According to transition-state theory on r2SCAN+rVV10, the reaction B-N + H2S → B-SH + H-N of one molecule with one B-N bond in amorphous sp² network of BN (at a typical 1.46 Å bond making B–N–B angles of 121° and 129°, target B bonded to 3 N, leaving N to 3 B) (remark: not checked against measurements; the glass is a bond-switching model; no tunnelling or back reaction) has a log10 of the prefactor in s⁻¹ (including the zero-point term, 25 °C) of 12.9, a log10 of the rate constant in s⁻¹ (once the molecule is beside the bond, 400 °C) of -1.5, a log10 of the rate per bond in s⁻¹ (in equilibrium with the gas at 1 bar, 400 °C) of -5.3, a log10 of the prefactor in s⁻¹ (including the zero-point term, 400 °C) of 12.2, a log10 of the rate constant in s⁻¹ (once the molecule is beside the bond, 900 °C) of 4.1 and a log10 of the rate per bond in s⁻¹ (in equilibrium with the gas at 1 bar, 900 °C) of -0.8.